First-principles data

CsCdInBr6 in P312 was studied in r2SCAN+rVV10, where its electron mass (in the ab plane) equals 0.75 m_e and its electron mass (along c) equals 0.69 m_e.
Within r²SCAN, CaCuScTe<sub>2</sub>Se in Cmcm, no. 63 is found to have an electron mass (along a) of 0.39 m_e, an electron mass (along b) of 0.84 m_e and an electron mass (along c) of 1.1 m_e.
Within r2SCAN+rVV10, Li<sub>2</sub>AcPuSe<sub>4</sub> in P2/m, no. 10 is found to have an electron mass (along b) of 3.6 m_e.
Within r2SCAN+U, YbFeTeO<sub>6</sub> in P-31c, no. 163 is found to have an electron mass (in the ab plane) of 13 m_e and an electron mass (along c) of 8.7 m_e.
Within r²SCAN, monoclinic K₂Ag₂US₄ in C2/m is found to have an electron mass (along b) of 2.3 m_e, an electron mass (at 8° from c) of 3.1 m_e and an electron mass (at 8° from the normal to the bc plane) of 12 m_e.
Within r2SCAN+rVV10, C<sub>4</sub>H<sub>3</sub>Br<sub>3</sub>N<sub>2</sub> in P-1, no. 2 is found to have an electron mass (at 17° from the normal to the ab plane) of 0.64 m_e, an electron mass (at 12° from a) of 3.0 m_e and an electron mass (at 12° from b) of 16 m_e.
Cs<sub>4</sub>RbPu<sub>3</sub>O<sub>12</sub> in I4/mmm, no. 139 was studied in r²SCAN, where its electron mass (in the ab plane) equals 2.4 m_e and its electron mass (along c) equals 2.3 m_e.
Within r²SCAN, CaEu<sub>2</sub>B<sub>10</sub>O<sub>19</sub> in C2, no. 5 is found to have an electron mass (at 8° from [101]) of 35 m_e.
BiFeF<sub>6</sub> in R-3, no. 148 was studied in r2SCAN+U, where its electron mass (along c) equals 35 m_e.
Within r2SCAN+rVV10, Rb<sub>2</sub>UPu<sub>2</sub>Se<sub>6</sub> in C2/m, no. 12 is found to have an electron mass (along b) of 4.0 m_e and an electron mass (along a) of 7.3 m_e.
Ga<sub>3</sub>PSe<sub>3</sub> in Pmn2<sub>1</sub>, no. 31 was studied in r²SCAN, where its electron mass (along a) equals 0.15 m_e, its electron mass (along c) equals 0.19 m_e and its electron mass (along b) equals 0.25 m_e.
Within r2SCAN+rVV10, RbPbAuS2 in Cmme is found to have an electron mass (along c) of 0.22 m_e, an electron mass (along b) of 0.61 m_e and an electron mass (along a) of 0.64 m_e.
Within r²SCAN, NaCN<sub>2</sub>H in Pbcm, no. 57 is found to have an electron mass (along a) of 0.59 m_e, an electron mass (along c) of 0.62 m_e and an electron mass (along b) of 1.1 m_e.
Cs<sub>4</sub>RhO<sub>5</sub> in I4, no. 79 was studied in r²SCAN, where its electron mass (in the ab plane) equals 20 m_e.
Within r²SCAN, potassium Kurrol's salt (KPO3) in P21/c is found to have an electron mass (at 8° from a) of 0.59 m_e and an electron mass (across that direction) of 0.54 m_e.
Within r2SCAN+rVV10, ordered InAs<sub>0.75</sub>P<sub>0.25</sub> in Pmm2, no. 25 is found to have an electron mass (along a) of 0.032 m_e, an electron mass (along b) of 0.033 m_e and an electron mass (along c) of 0.034 m_e.
Within r²SCAN, CaBiGaO<sub>5</sub> in C2/c, no. 15 is found to have an electron mass (at 8° from a) of 0.38 m_e, an electron mass (along b) of 0.39 m_e and an electron mass (at 8° from the normal to the ab plane) of 0.44 m_e.
Within r²SCAN, CsLi<sub>6</sub>NbO<sub>6</sub> in R-3m, no. 166 is found to have an electron mass (in the ab plane) of 3.1 m_e and an electron mass (along c) of 3.7 m_e.
Within r2SCAN+rVV10, RuC<sub>4</sub>O<sub>4</sub>I<sub>2</sub> in C2/c, no. 15 is found to have an electron mass (at 8° from [10−1]) of 1.8 m_e, an electron mass (along b) of 3.5 m_e and an electron mass (at 21° from the normal to the bc plane) of 9.3 m_e.
Within r²SCAN, Y<sub>6</sub>CrGe<sub>2</sub>S<sub>14</sub> in P1, no. 1 is found to have an electron mass (at 25° from a) of 4.9 m_e, an electron mass (at 8° from [110]) of 7.3 m_e and an electron mass (at 5° from the normal to the ab plane) of 32 m_e.
RaPbZrTiO<sub>6</sub> in P4mm, no. 99 was studied in r²SCAN, where its electron mass (in the ab plane) equals 0.60 m_e.
KLiS in P4/nmm was studied in r²SCAN, where its electron mass (in the ab plane) equals 0.42 m_e and its electron mass (along c) equals 0.33 m_e.
MnSiF<sub>6</sub> in P2<sub>1</sub>/c, no. 14 was studied in r2SCAN+U, where its electron mass (along b) equals 0.58 m_e, its electron mass (normal to the bc plane) equals 0.59 m_e and its electron mass (along c) equals 0.60 m_e.
Within r2SCAN+rVV10, ordered Ba<sub>1.5</sub>Ca<sub>0.5</sub>PBr in Cm, no. 8 is found to have an electron mass (along b) of 0.47 m_e, an electron mass (at 3° from [10−1]) of 0.48 m_e and an electron mass (at 28° from the normal to the ab plane) of 0.55 m_e.
SrTbCuS<sub>3</sub> in Cmcm, no. 63 was studied in r²SCAN, where its electron mass (along a) equals 0.38 m_e, its electron mass (along b) equals 0.93 m_e and its electron mass (along c) equals 1.0 m_e.
Within r²SCAN, KBaScF<sub>6</sub> in P-31c, no. 163 is found to have an electron mass (in the ab plane) of 0.79 m_e and an electron mass (along c) of 0.64 m_e.
YBSe<sub>3</sub> in P2<sub>1</sub>/c, no. 14 was studied in r²SCAN, where its electron mass (at 6° from the normal to the ab plane) equals 0.61 m_e, its electron mass (at 6° from a) equals 0.98 m_e and its electron mass (along b) equals 2.0 m_e.
Within r2SCAN+rVV10, LiBaCeSe3 in Cmcm is found to have an electron mass (along a) of 0.44 m_e, an electron mass (along b) of 0.59 m_e and an electron mass (along c) of 0.92 m_e.
MnSiS4 in C2/m was studied in r2SCAN+rVV10, where its electron mass (along b) equals 0.44 m_e, its electron mass (at 18° from [10−1]) equals 0.73 m_e and its electron mass (at 27° from [101]) equals 2.3 m_e.
Within r2SCAN+U, Na2CuVF7 in Pnma is found to have an electron mass (along b) of 2.0 m_e, an electron mass (along a) of 26 m_e and an electron mass (along c) of 46 m_e.
Within r²SCAN, NaCr<sub>3</sub>S<sub>5</sub> in C2/m, no. 12 is found to have an electron mass (along a) of 1.5 m_e, an electron mass (along b) of 2.0 m_e and an electron mass (normal to the ab plane) of 8.3 m_e.
Within r2SCAN+rVV10, K<sub>2</sub>ErPuTe<sub>4</sub> in P2/m, no. 10 is found to have an electron mass (along b) of 4.9 m_e and an electron mass (at 3° from a) of 17 m_e.